TASK gives interstitial H near the interface of Al2O3 on As-terminated In0.5Ga0.5As(001) (1.3 Å into the In0.5Ga0.5As from interface 2, the lower As-terminated (001) face of In0.5Ga0.5As against Al2O3, bonded to 1 As at charge +1, bonded to 1 As at charge -1) (remark: one site in one model; not converged with the cell's size; the same calculation in HSE06 missed its lab check) a trap energy E_T − E_V for the +1/-1 transition, with respect to the In0.5Ga0.5As valence band of 0.76 eV.